Calculated properties

Formula  Space group  Case  Theory  Remark  Result
rhombohedral Ir3RuO8  R-3  -  r²SCAN  doubtful: the average over energy may be far from the value at the Fermi level itself, and can even change the other way  density of states within about 0.4 eV of the Fermi level 0.606 states/eV per atom
tetragonal ScAg5  P4/mmm  Li replacing Ag (Li_Ag) (next to 9 Ag and 1 Sc), substitution level 1/20  MS-PBEl  -  density of states within about 0.4 eV of the Fermi level 0.406 states/eV per atom
tetragonal Ti4Pd  I4/mmm  Ta replacing Ti (Ta_Ti) (next to 1 Pd and 13 Ti), substitution level 1/20  HSE03  -  density of states within about 0.4 eV of the Fermi level 0.908 states/eV per atom
rhombohedral La6Ir2CoAu  R3  Pd replacing Au (Pd_Au), substitution level 1/4  r²SCAN  -  density of states within about 0.4 eV of the Fermi level 0.743 states/eV per atom
HfZr5In6  Immm  Ta substituting for Zr (site 3 of 3), 1 in 15  r2SCAN+SOC  -  density of states within about 0.4 eV of the Fermi level 0.579 states/eV per atom
orthorhombic Zr2IBr5  Amm2  S replacing I (S_I), substitution level 1/4  rVV10  -  density of states within about 0.4 eV of the Fermi level 0.433 states/eV per atom
monoclinic Al6Te7Se  Pm  -  rev-vdW-DF2  -  density of states within about 0.4 eV of the Fermi level 0.210 states/eV per atom; energy of mixing from Al3Se4 and Al3Te4 in the R-3m structure 14.74 meV/atom
cubic HfZrV4  F-43m  neutral antisite Zr on the vanadium sublattice (Zr_V), 24-atom simulation cell  r²SCAN  -  density of states within about 0.4 eV of the Fermi level 1.733 states/eV per atom
orthorhombic TaNb2Ru5  Pbam  -  r2SCAN+SOC  -  density of states within about 0.4 eV of the Fermi level 0.507 states/eV per atom
Mg2FeCo3  R-3m  Ga substituting for Co, 1 in 12  HISS  doubtful: the result may owe much to the strain of another method's geometry  density of states within about 0.4 eV of the Fermi level 0.247 states/eV per atom; spin polarisation near the Fermi level -3.54 %; net spin moment of the cell 30.26 μB; largest spin moment on one atom 3.080 μB
B2 TiRu  Pm-3m  Cu substituting for Ru, 1 in 16  r2SCAN+SOC  -  density of states within about 0.4 eV of the Fermi level 0.341 states/eV per atom
MoSi2-type Au2Al  -  Pd replacing Al (Pd_Al), substitution level 1/9  AM05  -  density of states within about 0.4 eV of the Fermi level 0.277 states/eV per atom
cubic MgRuNiGa  F-43m  neutral antisite Ni on the Mg sublattice (Ni_Mg), 32-atom simulation cell  r2SCAN+rVV10  -  density of states within about 0.4 eV of the Fermi level 0.449 states/eV per atom
ZrNiAl-type ScRuSi  -  -  PBEsol  -  density of states within about 0.4 eV of the Fermi level 0.312 states/eV per atom
Heusler Ni2CuSn  -  -  SCAN  -  density of states within about 0.4 eV of the Fermi level 0.566 states/eV per atom
tetragonal HfRuNiSi2  I-4m2  neutral antisite Ni on the Hf sublattice (Ni_Hf), 25-atom simulation cell  LDA  -  density of states within about 0.4 eV of the Fermi level 0.478 states/eV per atom